Calculated properties

[PBEsol+SOC] Na6CdSn2 intermetallic in C2/m, no. 12: density of states within about 0.2 eV of the Fermi level = 0.154 states/eV per atom
[GAM] Hf2Ta5 in I4/mmm: density of states within about 0.2 eV of the Fermi level = 1.520 states/eV per atom
[r²SCAN] Y4STe5 in C2/m, no. 12: density of states within about 0.2 eV of the Fermi level = 0.091 states/eV per atom, shear modulus (Hill average) = 20.21 GPa, Young's modulus (Hill average) = 50.71 GPa, Poisson's ratio (Hill average) = 0.255, longitudinal speed of sound in a polycrystal = 3.460 km/s, transverse speed of sound in a polycrystal = 1.985 km/s
[vdW-DF-C09] BaNiPb3 intermetallic in I4mm, no. 107, using the BaPdPb3 cell parameters: density of states within about 0.2 eV of the Fermi level = 0.401 states/eV per atom
[LDA] lithium ruthenium lead oxide (LiRuPb2O6) in R3, no. 146: density of states within about 0.2 eV of the Fermi level = 0.489 states/eV per atom, largest spin moment on one atom = 0.003 μB
[HSE06] hafnium titanium silicide (HfTiSi) in P4/nmm, no. 129: density of states within about 0.2 eV of the Fermi level = 0.549 states/eV per atom
[PBEsol] Pt3Mn4 intermetallic in R3, no. 146, P = 20 GPa (remark: not the ground state; doubtful: the cells may be in different spin or electronic states, so their differences needn't come from the stated change): density of states within about 0.2 eV of the Fermi level = 1.185 states/eV per atom, spin polarisation near the Fermi level = 6.44 %, largest spin moment on one atom = 1.240 μB
[r²SCAN] B4PNSb2 in Pmm2, no. 25: density of states within about 0.2 eV of the Fermi level = 0.059 states/eV per atom
[WC] scandium indium tin carbide (Sc4InSnC2) in P-6m2, no. 187, using the Ti4InSnC2 cell parameters: density of states within about 0.2 eV of the Fermi level = 0.428 states/eV per atom
[r²SCAN+SOC] Ta3Mo4 intermetallic in I4/mmm, no. 139, using the Ta3V4 cell parameters: density of states within about 0.2 eV of the Fermi level = 0.485 states/eV per atom
[PBEsol] Ag3Co3Al in R3m, no spin: density of states within about 0.2 eV of the Fermi level = 1.355 states/eV per atom
[WC] Ba4Zn3Al intermetallic in Pmm2, no. 25, +2.25% shear, axes [100] and [001]: density of states within about 0.2 eV of the Fermi level = 0.700 states/eV per atom
[WC] Co2Al2Pb intermetallic in P-3m1, no. 164: density of states within about 0.2 eV of the Fermi level = 0.713 states/eV per atom
[r²SCAN] Mg4IrPtAl2 in P-6m2, +2% biaxial strain in the (0001) plane, other dimensions held: density of states within about 0.2 eV of the Fermi level = 0.474 states/eV per atom, mean in-plane stress, positive in tension = 5.152 GPa
[HSE06] lead tin zinc selenide (PbSnZnSe3) in I4mm, no. 107, P = 4 GPa (remark: doubtful: the average over energy may be far from the value at the Fermi level itself, and can even change the other way): density of states within about 0.2 eV of the Fermi level = 0.069 states/eV per atom
[PBEsol] barium nickel silver silicide (Ba2NiAg3Si2) in P3m1, no. 156, P = 4 GPa: density of states within about 0.2 eV of the Fermi level = 0.431 states/eV per atom
[OFR2] Rh5Ag3 intermetallic in Pmm2, no. 25, using the Co5Ag3 cell parameters: density of states within about 0.2 eV of the Fermi level = 1.214 states/eV per atom
[TPSS] L12 Pt3Ti in Pm-3m, no. 221, uniaxial strain ∥ [001]: +0.5% (remark: doubtful): density of states within about 0.2 eV of the Fermi level = 0.475 states/eV per atom
[v2-sregTM] Zr3Ga2 intermetallic in P4/mbm, no. 127: density of states within about 0.2 eV of the Fermi level = 1.113 states/eV per atom
[optB86b-vdW] NbGeO4 in I-4: density of states within about 0.2 eV of the Fermi level = 0.526 states/eV per atom
[r²SCAN] Nb5W4Cr in P4/mmm: density of states within about 0.2 eV of the Fermi level = 0.744 states/eV per atom, shear modulus (Hill average) = 61.42 GPa, Young's modulus (Hill average) = 169.5 GPa, elastic constant C11 = 379.6 GPa, elastic constant C12 = 167.7 GPa, elastic constant C13 = 161.3 GPa
[r²SCAN-L] W2Nb3Ni intermetallic in Pmmm, no. 47, using the W2Mo3Ni cell parameters: density of states within about 0.2 eV of the Fermi level = 0.875 states/eV per atom
[BEEF-vdW] Sb2AlP2As in I4/mmm (remark: doubtful): density of states within about 0.2 eV of the Fermi level = 0.203 states/eV per atom
[r²SCAN+rVV10] Ge3S5Te in P3m1: density of states within about 0.2 eV of the Fermi level = 0.243 states/eV per atom
[PBEsol] La2Ir3CuIn4 in P-4m2: density of states within about 0.2 eV of the Fermi level = 0.613 states/eV per atom
[LDA+SOC] uranium molybdenum carbide (UMo4C4) in I4/m, no. 87: density of states within about 0.2 eV of the Fermi level = 0.784 states/eV per atom
[HSE06] Gd3Te2F4 in I4/mmm, no. 139: density of states within about 0.2 eV of the Fermi level = 0.235 states/eV per atom, spin polarisation near the Fermi level = 77.34 %, largest spin moment on one atom = 7.115 μB
[HSE06] TiRhCu4 intermetallic in F-43m, no. 216: density of states within about 0.2 eV of the Fermi level = 0.527 states/eV per atom
[r²SCAN] Ta2Ru4CoNi in P4/mmm: density of states within about 0.2 eV of the Fermi level = 0.940 states/eV per atom
[vdW-DF3-opt2] sulphur in I4/mmm, no. 139: density of states within about 0.2 eV of the Fermi level = 0.331 states/eV per atom, mean Fermi velocity = 8.687 10⁵ m/s, shear modulus (Hill average) = 13.04 GPa, Young's modulus (Hill average) = 33.97 GPa, elastic constant C11 = 104.6 GPa, elastic constant C12 = 1.99 GPa; vs expt.: S (Fddd): Young's modulus = 19.5 GPa; S (orthorhombic, Fddd): shear modulus = 5.3 GPa (single crystal, 298 K, isotropic average)
[HSE06] Sc4TiCd5 intermetallic in P4/mmm, no. 123, +1% (110) biaxial strain, out-of-plane dimension fixed: density of states within about 0.2 eV of the Fermi level = 0.538 states/eV per atom, spin polarisation near the Fermi level = -5.03 %, largest spin moment on one atom = 1.195 μB
[LDA] SnHgSTe in I-4m2, no. 119: density of states within about 0.2 eV of the Fermi level = 0.317 states/eV per atom